First-principles data

Y5Pd4Ag [P4/mmm] by r2SCAN meta-GGA => per-atom electron population of the occupied Y(4d) states 2.0, band center ε_4d − E_F of occupied Y states -2.32 eV, per-atom electron population of the occupied Pd(4d) states 9.3, band center ε_4d − E_F of occupied Pd states -3.42 eV, per-atom electron population of the occupied Ag(4d) states 9.7, band center ε_4d − E_F of occupied Ag states -5.38 eV
Ti(CO3)2 [P2_1/c] by r2SCAN meta-GGA => Bader partial charge averaged over Ti sites 2.45 e, Bader partial charge averaged over C sites 2.44 e, Bader partial charge averaged over O sites -1.22 e
CrRhP [Pnma] by r2SCAN meta-GGA => elastic modulus c11 272 GPa, elastic modulus c12 122 GPa, elastic modulus c13 110 GPa, elastic modulus c22 276 GPa, elastic modulus c23 144 GPa, elastic modulus c33 335 GPa
CrGe2 [Pnma] by r2SCAN meta-GGA => d ln μ/d ln V of the magnetic moment μ 1.96, bulk modulus of elasticity 77.3 GPa
La2RhCuAs2O2 [P-4m2] by r2SCAN meta-GGA => per-atom electron population of the occupied Cu(3d) states 9.7, band center ε_3d − E_F of occupied Cu states -3.41 eV, per-atom electron population of the occupied As(4s) states 1.6, band center ε_4s − E_F of occupied As states -11.68 eV, per-atom electron population of the occupied As(4p) states 3.7, band center ε_4p − E_F of occupied As states -3.67 eV
La4AsTeSe2 [P2/m] by r2SCAN+rVV10 => interband part of Im ε(ω) at a photon energy of 3 eV 3.9, interband part of Im ε(ω) at a photon energy of 5 eV 8.5
Cs2YNpS4 [P2/m] by r2SCAN+rVV10 => cell volume per atom 29.5 Å³ per atom
TiMnRuGa [F-43m] by r2SCAN meta-GGA => bulk elastic modulus 146 GPa
InSe [Pmmn] by r2SCAN+rVV10 => C_abs/V of a small sphere in water (400–700 nm) 9.5 μm²/μm³, C_abs/V of a small sphere in water (700–1350 nm) 4.3 μm²/μm³
MgCd2O3 [Cmc2_1] by r2SCAN shifted to the HSE06 gap => n (E ∥ a, λ = 589 nm) 2.14, refractive index for 589 nm light polarised parallel to the b-axis 2.14, n_c(589 nm) 2.12
La6PtSe2S3 [C2/m] by r2SCAN+rVV10 => λ at the reflectance dip 520 nm, dip reflectance 12 %
Ti3Pd2Zn [P4mm] by r2SCAN meta-GGA => free-carrier plasma energy without interband screening 3.43 eV, smallest principal value of unscreened ħω_p 2.77 eV, lowest-energy plasmon 12.57 eV, percentage of solar radiation absorbed by an opaque slab 41 %, visible light transmission (VLT) through a 10 nm film 21 %, spectral width of the indefinite-permittivity range 0.00 eV